DFT results

Q: What does TASK give for a near-interfacial H_i defect in the a-HfO$_2$/single-layer WS$_2$ heterostructure (0.4 Å inside 1L WS$_2$ from interface #2, 1 O neighbours at charge +1, 1 Hf neighbours at charge -1) (remark: one site in one model; a metastable level in HSE06; the same calculation in HSE06 missed its lab check)?
A: The (0/-1) charge transition level above the VBM of monolayer WS$_2$ is 0.99 eV.